DFT results

Calculations on the rubidium strontium iridium chloride RbSrIrCl$_6$ (P312, #149) with r2SCAN+rVV10 yield an unsigned quadrupole coupling constant (QCC) of Sr of 34.8 MHz, a highest nuclear quadrupole resonance frequency of strontium of 5.80 MHz, a principal component of the electric field gradient at the chlorine site of 19.0 ×10²¹ V/m², an asymmetry parameter of the electric field gradient at Cl of 0.21, an unsigned quadrupole coupling constant (QCC) of Cl of 37.5 MHz and a highest nuclear quadrupole resonance frequency of chlorine of 18.9 MHz.
With r2SCAN+rVV10, we obtain for the thallium protactinium sulfide Tl$_5$PaS$_6$ (C2/m, #12) an electronic density of states N(E$_F$) with SO coupling of 0.57 per eV per atom.